formula & symmetry & case & method & calculated VBM–CBM gap [eV] \\
\hline
Be2Cd3SSe4 & No. 119 & -1.5% (001) biaxial strain & HSE06 & 1.9 \\
ordered Mg1.5Zn0.5PbS2Se & No. 1 & constrained to the Mg3ZnCd2S4Se2 lattice & DSH & 3.0 \\
HgSiSe & No. 156 & under 2 GPa & HSE06 & 0.0 \\
Nb6FeBi2 & No. 189 & -3% (11-20) biaxial strain & HSEsol+SOC & 0.0 \\
Rh5Cu2 & Immm & -1.2% uniaxial strain along [001] & HSE12s & 0.0 \\
ZrMo2O8 & No. 12 & [001] axis strained uniaxially by -0.8% & TASK & 3.8 \\
La2Pt8NiPd & P6/mmm & +2% biaxial strain in the (10-10) plane & HSE06 & 0.0 \\
ordered Ta0.5Nb0.5Pd2 & No. 65 & +2% (001) biaxial strain, out-of-plane dimension fixed & HSE06 & 0.0 \\